Q: What does r²SCAN give for a S_i center in TaSi2 in P6222, No. 180 (a further low-energy defect structure, host Si shifted out of lattice positions, 4 Si and 3 Ta around the S atom, which lies 0.83 Å from the closest ideal Si site)?
A: The Bader charge of S is -1.63 e and the Bader volume of S is 16.1 Å³.

Q: What does HSE06 on r2SCAN geometries give for an H atom (of a hydroxyl; nearest O at 0.974 and 2.16 Å; its O has Zn at 1.96 Å (which has 5 O), Zn at 2.03 Å (4 O), In at 2.56 Å (4 O)) at interstitial H (charge -1; as a hydroxyl; nearest metals Zn at 2.4 Å, Zn at 2.4 Å, Zn at 2.4 Å, Ga at 2.6 Å and In at 2.7 Å) in amorphous In-Ga-Zn oxide (In:Ga:Zn = 1:3:2) (remark: such values missed their lab check, which had only other elements; a learned potential made the glass; metals trap two of the electrons, and in HSE06 such forms are almost never as stable as charge +1; includes a lasting rearrangement of the glass)?
A: The quadrupole coupling C_Q of ²H is 0.268 MHz and the field-gradient asymmetry η is 0.03.